amorphous SiO$_{2}$ with 4.1×10¹⁴ OH/cm², reaction [C5H13O2Si]* + Mo(CO)6 → [C5H13O2Si]Mo(CO)5* + CO at a full inhibitor layer of trimethoxy(propyl)silane (bound by Si(nPr)(OMe)3 + H* → SiC5H13O2* + CH4O; 2.8 per nm²), lateral cell area: 1.45 nm² / r2SCAN+rVV10 (remark: not checked against measurements; one patch of a glass that a learned potential made; the slab has a lower form) / energy of the transition state with respect to the separated reactants 1.09 eV / E$_{TS}$ − E$_{IS}$, with the adsorbed state as initial state (IS) 1.56 eV / ΔE$_{rxn}$ (separated reactants → adsorbed products) 0.79 eV / net reaction energy with reactants and products at infinite separation 0.80 eV